Calculations on PbGe9Si2 (space group P3m1, #156) with DFT-PBEsol (remark: without LO-TO splitting) yield a top zone-centre optical mode of 373 cm-1. With SevenNet-l3i5 (machine-learned potential), we obtain for V4NiPd (space group Cmmm, #65) ((001) biaxial strain, ε = +1.5%) (remark: without LO-TO splitting) a top zone-centre optical mode of 258 cm-1. With PET-MAD-S 1.6 (machine-learned potential), we obtain for Zr2BiSb (space group R3m, #160) (-0.75% [0001] uniaxial strain) (remark: without LO-TO splitting) a top zone-centre optical mode of 207 cm-1. With DFT-HSE06, we obtain for L12-ordered Fe3Pt (+3% (111) biaxial strain, out-of-plane dimension fixed) (remark: doubtful: the cells may be in different spin or electronic states, so their differences needn't come from the stated change; without LO-TO splitting) a top zone-centre optical mode of 257 cm-1.